Simulation summary

formula  system  method  remark  result
Si–C cleavage reaction Si(OH)₃–CH₃ + F⁻ + NH₄⁺ in water (cluster model of low-k OSG)  3 further explicit waters, etchant at 1 mol/L, its parts already together, associative path  ωB97M-V/SMD//B3LYP-D4  this method missed its lab check  overall free-energy barrier ΔG‡ (25 °C, largest climb from the reactants or any earlier minimum) 164.0 kJ mol⁻¹; log10 of the per-bond transition state theory rate in s⁻¹ at 25 °C with 1 M preformed etchant complex -15.9
Si(OH)F-Si bond cleavage on model Si(100) (edge of a Si10 cage, H caps, etchant: F⁻, solvent: water)  3 further explicit waters, etchant at 1 mol/L, associative path  ωB97M-V/SMD//B3LYP-D4  this method missed its lab check  overall free-energy barrier ΔG‡ (25 °C, largest climb from the reactants or any earlier minimum) 20.4 kJ mol⁻¹; log10 of the per-bond transition state theory rate in s⁻¹ at 25 °C in 1 M etchant 9.2; log10 k_Eyring (second order, per bond, k in L mol⁻¹ s⁻¹, dilute limit, 25 °C) 9.3
the aqueous cleavage of the Si-H bond of Si(GeH3)2(OH)-H (a cluster model of SiGe) by water  3 further explicit waters, in pure water, associative path  r2SCAN-D4/SMD//B3LYP-D4  this method missed its lab check  overall free-energy barrier ΔG‡ (25 °C, largest climb from the reactants or any earlier minimum) 81.9 kJ mol⁻¹; log₁₀(k_TST/s⁻¹) per bond (pure H₂O, 25 °C) -1.6
HF-assisted hydrolysis of the Si–Si bond in the silicon cluster model Si(SiH₃)F₂-SiH₃ in aqueous solution  3 further explicit waters, etchant at 1 mol/L, an alternative to the lowest path found, associative path  DLPNO-CCSD(T)/CBS//B3LYP-D4 plus ωB97M-V/SMD solvation  this method missed its lab check  overall free-energy barrier ΔG‡ (25 °C, largest climb from the reactants or any earlier minimum) 115.4 kJ mol⁻¹
Si-Si bond oxidation by peracetic acid in water (Si cluster model SiH₂(OH)-SiH(SiH₃)₂)  3 further explicit waters, etchant at 1 mol/L, an alternative to the lowest path found, multistep oxidation  ωB97M-V/C-PCM//B3LYP-D4  this method missed its lab check  overall free-energy barrier ΔG‡ (25 °C, largest climb from the reactants or any earlier minimum) 92.4 kJ mol⁻¹
the aqueous cleavage of the Si-N bond of Si(OH)2F-NHSiH3 (a cluster model of silicon nitride) by HF2⁻  3 further explicit waters, etchant at 1 mol/L, associative path  ωB97M-V/C-PCM//B3LYP-D4  this method missed its lab check; ωB97M-V's Si-N barriers are far below those from measured etch rates  overall free-energy barrier ΔG‡ (25 °C, largest climb from the reactants or any earlier minimum) 37.3 kJ mol⁻¹; log10 of the per-bond transition state theory rate in s⁻¹ at 25 °C in 1 M etchant 6.3
OH⁻-induced splitting of Ge(SiH₃)₂F-SiH₃ (SiGe model cluster) at its Ge–Si bond under aqueous conditions  3 further explicit waters, etchant at 1 mol/L, associative path  ωB97M-V/C-PCM//B3LYP-D4  this method missed its lab check; ωB97M-V's barriers for Ge and SiGe are far above those from measured etch rates  overall free-energy barrier ΔG‡ (25 °C, largest climb from the reactants or any earlier minimum) 118.4 kJ mol⁻¹; log10 of the per-bond transition state theory rate in s⁻¹ at 25 °C in 1 M etchant -7.9
OH⁻-induced splitting of Al(OH)₂(H₂O)-OAl(OH)₂(H₂O) (Al₂O₃ model cluster) at its Al–O bond under aqueous conditions  3 further explicit waters, etchant at 1 mol/L, hydrolysis  r2SCAN-D4/SMD//B3LYP-D4  this method missed its lab check; the metal has fewer neighbors than in many solids, so may react far more easily than its film; the metal may hold too few waters; ωB97M-V's barriers on metals are below measured ones; forms with a further bridge, which can be much lower, were left out  overall free-energy barrier ΔG‡ (25 °C, largest climb from the reactants or any earlier minimum) 27.1 kJ mol⁻¹; log10 of the per-bond transition state theory rate in s⁻¹ at 25 °C in 1 M etchant 8.0
the aqueous cleavage of the Si-C bond of SiF3-CH3 (a cluster model of a low-k organosilicate) by acid hydrolysis with H3O⁺  4 further explicit waters, etchant at 1 mol/L, an alternative to the lowest path found, associative path  ωB97M-V/C-PCM//B3LYP-D4  this method missed its lab check; probably too high, as the hydronium must stay beside the bond  overall free-energy barrier ΔG‡ (25 °C, largest climb from the reactants or any earlier minimum) 187.2 kJ mol⁻¹
the aqueous cleavage of the Ga-Sb bond of Ga(OH)2(H2O)-SbH2 (a cluster model of GaSb) by HBr  3 further explicit waters, etchant at 1 mol/L, its parts already together, direct path with no adduct  ωB97M-V/SMD//B3LYP-D4  this method missed its lab check; a lower path may exist; the metal has fewer neighbors than in many solids, so may react far more easily than its film; the metal may hold too few waters; ωB97M-V's barriers on metals are below measured ones  overall free-energy barrier ΔG‡ (25 °C, largest climb from the reactants or any earlier minimum) 94.6 kJ mol⁻¹; log10 of the per-bond transition state theory rate in s⁻¹ at 25 °C with 1 M preformed etchant complex -3.8
aqueous cleavage of the Si-O bond of Si((CH2)3NH2)(OH)2-OSiH3 (a cluster model of a low-k film or a silane's monolayer) by OH⁻  3 further explicit waters, etchant at 1 mol/L, associative path  ωB97M-V/C-PCM//B3LYP-D4  this method missed its lab check  overall free-energy barrier ΔG‡ (25 °C, largest climb from the reactants or any earlier minimum) 56.6 kJ mol⁻¹; log10 of the per-bond transition state theory rate in s⁻¹ at 25 °C in 1 M etchant 2.9
combined attack of H₃PO₄ and H₃O⁺ on a Si(OH)F₂-OSiH₃ cluster representing SiO₂ with Si–O bond rupture in aqueous medium  3 further explicit waters, etchant at 1 mol/L, its parts already together, associative path  ωB97M-V/C-PCM//B3LYP-D4  this method missed its lab check  overall free-energy barrier ΔG‡ (25 °C, largest climb from the reactants or any earlier minimum) 69.4 kJ mol⁻¹; log10 of the per-bond transition state theory rate in s⁻¹ at 25 °C with 1 M preformed etchant complex 0.6
the aqueous cleavage of the Zr-N bond of Zr(OH)3-NH2 (a cluster model of the oxidised surface of a nitride of Zr) by H3PO4  3 further explicit waters, etchant at 1 mol/L, a path on which the metal first binds the new group  PBE0-D3(BJ)/SMD//B3LYP-D4  this method missed its lab check; the metal has fewer neighbors than in many solids, so may react far more easily than its film; the metal may hold too few waters; ωB97M-V's barriers on metals are below measured ones  overall free-energy barrier ΔG‡ (25 °C, largest climb from the reactants or any earlier minimum) 44.1 kJ mol⁻¹; log10 of the per-bond transition state theory rate in s⁻¹ at 25 °C in 1 M etchant 5.1
the aqueous cleavage of the Si-N bond of Si(NH2)2F-NHSiH3 (a cluster model of silicon nitride) by HF  4 further explicit waters, etchant at 1 mol/L, associative path  r2SCAN-D4/SMD//B3LYP-D4  this method missed its lab check; probably overstates the barrier, as another protonated group would leave first; ωB97M-V's Si-N barriers are far below those from measured etch rates  overall free-energy barrier ΔG‡ (25 °C, largest climb from the reactants or any earlier minimum) 54.3 kJ mol⁻¹; log10 of the per-bond transition state theory rate in s⁻¹ at 25 °C in 1 M etchant 3.3
aqueous cleavage of the Si-O bond of Si(CH3)2(CH2OC(O)(C(CH3)(=CH2)))-OCH2CH3 by OH⁻  3 further explicit waters, etchant at 1 mol/L, associative path  LC-ωPBE-D3(BJ)/SMD//B3LYP-D4  this method missed its lab check  overall free-energy barrier ΔG‡ (25 °C, largest climb from the reactants or any earlier minimum) 66.7 kJ mol⁻¹; log10 of the per-bond transition state theory rate in s⁻¹ at 25 °C in 1 M etchant 1.1
aqueous H₂O₂ oxidation, with HCl participating, of the Ge–Si bond in a cluster mimicking SiGe (Ge(SiH₃)(OH)₂-SiH₃)  3 further explicit waters, etchant at 1 mol/L, its parts already together, multistep oxidation  LC-ωPBE-D3(BJ)/SMD//B3LYP-D4  this method missed its lab check; ωB97M-V's barriers for Ge and SiGe are far above those from measured etch rates  overall free-energy barrier ΔG‡ (25 °C, largest climb from the reactants or any earlier minimum) 112.6 kJ mol⁻¹; log10 of the per-bond transition state theory rate in s⁻¹ at 25 °C with 1 M preformed etchant complex -6.9
NbO(OH)₂-NHNbO(OH)₂ + H₂O₂ reaction (aq, Nb–N cleavage, O–O retained, cluster model of oxidized Nb nitride surface)  3 further explicit waters, etchant at 1 mol/L, a path on which the metal first binds the new group  ωB97M-V/C-PCM//B3LYP-D4  this method missed its lab check; rough, as its top isn't a saddle; the metal has fewer neighbors than in many solids, so may react far more easily than its film; the metal may hold too few waters; ωB97M-V's barriers on metals are below measured ones; forms with a further bridge, which can be much lower, were left out  effective activation Gibbs energy at 25 °C (maximum rise above the lowest preceding minimum, reactants and off-path minima included) 41.7 kJ mol⁻¹; log10 of the per-bond transition state theory rate in s⁻¹ at 25 °C in 1 M etchant 5.5
NH₃-facilitated splitting of the Si–N linkage of Si(NH₂)₃-NH₂ (a molecular model of silicon nitride) by water in aqueous media  3 further explicit waters, etchant at 1 mol/L, associative path  LC-ωPBE-D3(BJ)/SMD//B3LYP-D4  this method missed its lab check; ωB97M-V's Si-N barriers are far below those from measured etch rates  overall free-energy barrier ΔG‡ (25 °C, largest climb from the reactants or any earlier minimum) 66.9 kJ mol⁻¹; log10 of the per-bond transition state theory rate in s⁻¹ at 25 °C in 1 M etchant 1.1
Si-O bond breaking by H2O in the water-solvated Si(OH)₃-OSiH₃ cluster model of SiO₂  4 further explicit waters, in pure water, associative path  LC-ωPBE-D3(BJ)/SMD//B3LYP-D4  this method missed its lab check  overall free-energy barrier ΔG‡ (25 °C, largest climb from the reactants or any earlier minimum) 83.2 kJ mol⁻¹; log₁₀(k_TST/s⁻¹) per bond (pure H₂O, 25 °C) -1.8
aqueous-phase oxidation of SiF₃-GeH₃ (a model cluster for SiGe) with H₂O₂ at the Si-Ge bond  3 further explicit waters, etchant at 1 mol/L, multistep oxidation  ωB97M-V/SMD//B3LYP-D4  this method missed its lab check; ωB97M-V's barriers for Ge and SiGe are far above those from measured etch rates  overall free-energy barrier ΔG‡ (25 °C, largest climb from the reactants or any earlier minimum) 62.1 kJ mol⁻¹; log10 of the per-bond transition state theory rate in s⁻¹ at 25 °C in 1 M etchant 1.9; log10 k_Eyring (second order, per bond, k in L mol⁻¹ s⁻¹, dilute limit, 25 °C) 1.9
the aqueous cleavage of the Si-N bond of Si(NHSiH3)2F-NHSiH3 (a cluster model of silicon nitride) by water (helped by H2SO4)  3 further explicit waters, etchant at 1 mol/L, its parts already together, an alternative to the lowest path found, associative path  PBE0-D3(BJ)/SMD//B3LYP-D4  this method missed its lab check; rough, as a constrained structure stands in for a saddle; ωB97M-V's Si-N barriers are far below those from measured etch rates  overall free-energy barrier ΔG‡ (25 °C, largest climb from the reactants or any earlier minimum) 68.6 kJ mol⁻¹
HF-mediated Sn–O bond scission in aqueous Sn(CH₃)(OH)₂-OSn(OH)₂CH₃ (a molecular model of a tin-oxo photoresist)  3 further explicit waters, etchant at 1 mol/L, a path on which the metal first binds the new group  PBE0-D3(BJ)/SMD//B3LYP-D4  this method missed its lab check; the metal has fewer neighbors than in many solids, so may react far more easily than its film; the metal may hold too few waters; ωB97M-V's barriers on metals are below measured ones; forms with a further bridge, which can be much lower, were left out  overall free-energy barrier ΔG‡ (25 °C, largest climb from the reactants or any earlier minimum) 40.1 kJ mol⁻¹; log10 of the per-bond transition state theory rate in s⁻¹ at 25 °C in 1 M etchant 5.8
cleavage of the Si–O bond in Si(OH)₃-OH by aqueous HF  3 further explicit waters, etchant at 1 mol/L, an alternative to the lowest path found, associative path  LC-ωPBE-D3(BJ)/SMD//B3LYP-D4  this method missed its lab check  overall free-energy barrier ΔG‡ (25 °C, largest climb from the reactants or any earlier minimum) 69.1 kJ mol⁻¹
aqueous-phase oxidation of InCl₂(H₂O)-AsH₂ (a model cluster for InAs) with H₂O₂ at the In-As bond  3 further explicit waters, etchant at 1 mol/L, an alternative to the lowest path found, multistep oxidation  LC-ωPBE-D3(BJ)/SMD//B3LYP-D4  this method missed its lab check; rough, as a constrained structure stands in for a saddle; the metal has fewer neighbors than in many solids, so may react far more easily than its film; the metal may hold too few waters; ωB97M-V's barriers on metals are below measured ones  overall free-energy barrier ΔG‡ (25 °C, largest climb from the reactants or any earlier minimum) 142.4 kJ mol⁻¹
Zn-O bond cleavage in Zn(OH)(H₂O)₂-OIn(OH)₂(H₂O) (a cluster model for In, Ga, Zn or Sn oxides such as IGZO or ITO) by HF₂⁻ in aqueous solution  3 further explicit waters, etchant at 1 mol/L, an alternative to the lowest path found, a path on which the metal first binds the new group  r2SCAN-D4/SMD//B3LYP-D4  this method missed its lab check; the metal has fewer neighbors than in many solids, so may react far more easily than its film; the metal may hold too few waters; ωB97M-V's barriers on metals are below measured ones; forms with a further bridge, which can be much lower, were left out  overall free-energy barrier ΔG‡ (25 °C, largest climb from the reactants or any earlier minimum) 47.3 kJ mol⁻¹
breaking of the Si-N bond by NH₂O⁻(aq) in SiN_x modeled as the cluster Si(NH₂)₂(OH)-NHSiH₃  3 further explicit waters, etchant at 1 mol/L, associative path  r2SCAN-D4/SMD//B3LYP-D4  this method missed its lab check; ωB97M-V's Si-N barriers are far below those from measured etch rates  overall free-energy barrier ΔG‡ (25 °C, largest climb from the reactants or any earlier minimum) 58.3 kJ mol⁻¹; log10 of the per-bond transition state theory rate in s⁻¹ at 25 °C in 1 M etchant 2.6
the aqueous cleavage of the Si-O bond of Si(OSiH3)2(SiH3)-OSiH3 (a cluster model of silicon's native oxide) by HF2⁻  3 further explicit waters, etchant at 1 mol/L, associative path  ωB97M-V/SMD//B3LYP-D4  this method missed its lab check  overall free-energy barrier ΔG‡ (25 °C, largest climb from the reactants or any earlier minimum) 51.3 kJ mol⁻¹; log10 of the per-bond transition state theory rate in s⁻¹ at 25 °C in 1 M etchant 3.8; log10 k_Eyring (second order, per bond, k in L mol⁻¹ s⁻¹, dilute limit, 25 °C) 3.8
the aqueous cleavage of the Si-N bond of Si(OH)3-N(SiH3)2 (a cluster model of silicon nitride) by water (helped by H2PO4⁻)  3 further explicit waters, etchant at 1 mol/L, associative path  PBE0-D3(BJ)/SMD//B3LYP-D4  this method missed its lab check; ωB97M-V's Si-N barriers are far below those from measured etch rates  overall free-energy barrier ΔG‡ (25 °C, largest climb from the reactants or any earlier minimum) 82.5 kJ mol⁻¹; log10 of the per-bond transition state theory rate in s⁻¹ at 25 °C in 1 M etchant -1.7
Si(NHSiH₃)₃-NH₂ + N(CH₃)₄⁺/OH⁻ reaction in water (Si–N cleavage, silicon nitride cluster model)  3 further explicit waters, etchant at 1 mol/L, its parts already together, associative path  PBE0-D3(BJ)/SMD//B3LYP-D4  this method missed its lab check; ωB97M-V's Si-N barriers are far below those from measured etch rates  overall free-energy barrier ΔG‡ (25 °C, largest climb from the reactants or any earlier minimum) 50.7 kJ mol⁻¹; log10 of the per-bond transition state theory rate in s⁻¹ at 25 °C with 1 M preformed etchant complex 3.9
the aqueous cleavage of the Si-N bond of Si(OH)3-NH2 (a cluster model of silicon nitride) by water (helped by NH4⁺)  3 further explicit waters, etchant at 1 mol/L, an alternative to the lowest path found, associative path  ωB97M-V/C-PCM//B3LYP-D4  this method missed its lab check; a structure keeps a stray imaginary mode; ωB97M-V's Si-N barriers are far below those from measured etch rates  overall free-energy barrier ΔG‡ (25 °C, largest climb from the reactants or any earlier minimum) 54.2 kJ mol⁻¹
reaction in which HO₂⁻ in water oxidizes the silicon–silicon bond of the Si model cluster Si(OH)₃-SiH₃  1 further explicit water, etchant at 1 mol/L, multistep oxidation  DLPNO-CCSD(T)/CBS//B3LYP-D4 plus ωB97M-V/SMD solvation  this method missed its lab check; with so few waters the separated reactants lie too high, so the etchant seems too reactive  overall free-energy barrier ΔG‡ (25 °C, largest climb from the reactants or any earlier minimum) 22.5 kJ mol⁻¹; log10 of the per-bond transition state theory rate in s⁻¹ at 25 °C in 1 M etchant 8.9
Ge-S bond breaking by H2O in the water-solvated GeH₂(OH)-SGeH₃ cluster model of GeS₂  3 further explicit waters, in pure water, associative path  LC-ωPBE-D3(BJ)/SMD//B3LYP-D4  this method missed its lab check; rough, as its top isn't a saddle  overall free-energy barrier ΔG‡ (25 °C, largest climb from the reactants or any earlier minimum) 97.0 kJ mol⁻¹; log₁₀(k_TST/s⁻¹) per bond (pure H₂O, 25 °C) -4.2